Crystal; System; Method; Result
first transition state in the aqueous oxidation of the Si-H bond of Si(SiH3)F2-H (a cluster model of silicon) by H2SO5; "3 further explicit waters, etchant at 1 mol/L, its parts already together, multistep oxidation; at this point: Si-O forms and H transfer"; ωB97M-V/SMD//B3LYP-D4; "Si–H(leaving group) Wiberg bond index 0.84; intrinsic atomic orbital partial charge on the central silicon atom 1.31 e; q_IAO(leaving H) -0.21 e; forming-bond Si–O Wiberg index 0.37"
first intermediate in the aqueous cleavage of the Si-H bond of Si(SiH3)F2-H (a cluster model of silicon) by OH⁻ with N(CH3)4⁺; "3 further explicit waters, etchant at 1 mol/L, its parts already together, associative path; at this point: adduct"; ωB97M-V/SMD//B3LYP-D4; "Si–H(leaving group) Wiberg bond index 0.85; intrinsic atomic orbital partial charge on the central silicon atom 1.32 e; q_IAO(leaving H) -0.23 e; WBI of the newly formed Si–O bond 0.67"